Simulation summary

At the r2SCAN meta-GGA level, LaAgAl3 (I-4m2) shows a mean Bader charge (La) of 1.40 e, a mean Bader charge (Ag) of -1.38 e and a mean Bader charge (Al) of 0.00 e.
At the r²SCAN + SOC level, C16H19NO (P-1) shows a valence spin splitting of 0.00 meV, a valence spin splitting coefficient α of 0.00 eV Å, a conduction spin splitting of 0.00 meV and a conduction spin splitting coefficient α of 0.00 eV Å.
According to r²SCAN+rVV10, Al(NH3)2F3 (C2/m) has an electron effective mass of 0.54 m_e.
At the r2SCAN meta-GGA level, Mg1 Ru1 Sn2 (Cmcm) shows a mean Bader basin volume (Mg) of 6.8 Å³, a mean Bader basin volume (Ru) of 24.2 Å³ and a mean Bader basin volume (Sn) of 24.1 Å³.